Task: estimate the HISS+SOC result for CoAgAl6 (R-3).
Answer: DOS near E_F (about ±0.2 eV) 0.312 states/eV per atom

Q: What does rMS-RPBEl give for Nb2Pd3Ag (P4mm) (cell parameters taken from Hf2Pd3Ag)?
A: The DOS near E_F (about ±0.2 eV) is 0.690 states/eV per atom.

Task: estimate the DFT (PBEsol) result for YScAl6 (P4/mmm).
Answer: DOS near E_F (about ±0.2 eV) 0.316 states/eV per atom

Q: What does hybrid DFT (HSE06) give for SrFe2Se4 (I4/m) (+0.8% biaxial strain in the (001) plane)?
A: The DOS near E_F (about ±0.2 eV) is 0.239 states/eV per atom, the spin polarization near the Fermi level is 100 % and the max. atomic spin moment m_s is 2.870 μB.